DFT results

Crystal & Symmetry & System & Theory & Remark & E_vac − E_CBM (semilocal DFT) [eV] & Semilocal ionisation potential IP = E_vac − EV [eV] \\
\hline
tetragonal TlInSe₂ & I4/mcm, No. 140 & (110) surface & r²SCAN+rVV10 & about 1.2 eV more on a face of like energy & 3.54 & 4.45 \\
GeSe₂ & P4₂/nmc, No. 137 & (001) surface & r²SCAN+rVV10 & - & 4.56 & 5.14 \\
Bi₄GeTe₇ & P-3m1, No. 164 & (0001) surface & r²SCAN+rVV10 & - & 4.32 & 5.16 \\
Cu3TaSe2S2 & Cmm2 & (110) surface & r²SCAN+rVV10 & - & 2.85 & 4.70 \\